When Hf3Zr2S3Se7 (P3m1) is calculated with r2SCAN+D3(BJ), the lattice constant a is 3.728 Å, the lattice constant c is 30.49 Å, the density is 6.186 g/cm³, the mean distance to the nearest neighbour is 2.634 Å, the shortest distance from Hf to its first shell of neighbours is 2.549 Å and the longest distance from Hf to its first shell of neighbours is 2.675 Å. When K5AgSe3 (#189) is calculated with r2SCAN+rVV10, the computed band gap is 1.40 eV.